{"compound": "vanadium technetium antimonide VTc2Sb", "space_group": "Fm-3m", "system": "(311) surface", "method": "r²SCAN+rVV10", "work function [eV]": 4.2}
{"compound": "Ti33Ge2Si13", "space_group": "F222", "method": "r²SCAN", "largest atomic moment [μB]": 0.35, "magnetisation [T]": 0.00, "size of the spin polarisation at Fermi level [%]": 1}
{"compound": "intermetallic VW4Pb", "space_group": "P4/nmm", "method": "r²SCAN", "largest atomic moment [μB]": 1.53, "magnetisation [T]": 0.00, "size of the spin polarisation at Fermi level [%]": 0.00, "lead of parallel spins over the best other order [meV per magnetic atom]": -4.3}
{"compound": "Zn4InAsSe4", "space_group": "R3m", "method": "HSE06", "theoretical least direct gap [eV]": 1.13, "theoretical band gap with spin-orbit coupling [eV]": 0.99}
{"compound": "Cu(NO3)2", "space_group": "P21/c", "method": "r²SCAN+U+rVV10", "density [g/cm³]": 2.88, "energy above competing phases [meV/atom]": 30}
{"compound": "intermetallic Ta3Ru8Sn5", "space_group": "C2/m", "method": "r²SCAN", "density [g/cm³]": 12.38, "energy above competing phases [meV/atom]": 28, "cohesive energy [eV/atom]": 5.92, "states at Fermi level [per eV per atom]": 0.12}
{"compound": "Cs2Pt(CN)4", "space_group": "I4/mcm", "method": "HSE06", "theoretical least direct gap [eV]": 1.50, "theoretical band gap with spin-orbit coupling [eV]": 1.37}
{"compound": "GeS2", "space_group": "I41/a", "system": "(101) surface", "method": "r²SCAN", "surface energy [J/m²]": 0.1}